First-principles data

Formula  Space group  System  Functional  Result
Ir₃FeHf₂  Cmmm  +1.5% uniaxial strain along [001]  N12  D(E) averaged from about 0.2 eV below to about 0.2 eV above E_F 0.769 states/eV per atom; degree of spin polarisation around E_F -30.97 %; maximum local spin moment 1.713 μ_B; energy relative to the unstrained structure 1.674 meV/atom; uniaxial normal stress (compression negative) 2.326 GPa
AlCu₄Sc₅  P4/mmm  +1.5% uniaxial strain along [100]  DFT-r2SCAN  D(E) averaged from about 0.2 eV below to about 0.2 eV above E_F 0.656 states/eV per atom; energy relative to the unstrained structure 0.940 meV/atom; uniaxial normal stress (compression negative) 1.163 GPa